Computed values

C6H8CaN2O8S2 [P-1, no. 2] by r2SCAN+rVV10 -> C45 8.6 GPa, C46 4.4 GPa, C56 2.1 GPa
CsCeHgS3 [Cmcm, no. 63] by DFT-HSE06 -> theoretical band gap 2.87 eV
LaSc3Pt2 [Pmc21] by DFT-r2SCAN -> absorption cross section per particle volume (C_abs/V) for a small sphere immersed in water, 400 to 700 nm 21 μm²/μm³, absorption cross section per particle volume (C_abs/V) for a small sphere immersed in water, 700 to 1350 nm 5.8 μm²/μm³
BaSr2Ag2Sn2 [R-3m, no. 166] by DFT-r2SCAN -> average Bader volume of Ba 30.6 Å3, average Bader volume of Sr 23.2 Å3, average Bader volume of Ag 31.6 Å3, average Bader volume of Sn 44.2 Å3
KNaAgSb [P2_1/m, no. 11] by r2SCAN + spin-orbit coupling -> valence-band spin splitting 0.00 meV, linear spin-splitting coefficient for holes 0.00 eV Å, SOC-induced conduction-band spin splitting 0.00 meV, SOC-induced spin-splitting parameter α (conduction band) 0.00 eV Å
Ni5Ru [Cmmm, no. 65] by DFT-r2SCAN -> imaginary part of the interband dielectric function at 0.5 eV 76, imaginary part of the interband dielectric function at 0.75 eV 63, imaginary part of the interband dielectric function at 1 eV 65, imaginary part of the interband dielectric function at 1.25 eV 53, imaginary part of the interband dielectric function at 1.5 eV 44, imaginary part of the interband dielectric function at 2 eV 28
ZnPdBr6 [C2/m, no. 12] by r2SCAN+rVV10 -> theoretical minimum direct band gap 0.66 eV
AmOCl [P4/nmm, no. 129] by DFT-r2SCAN -> d_NN(Am–O) 2.33 Å, d_NN(Am–Cl) 3.11 Å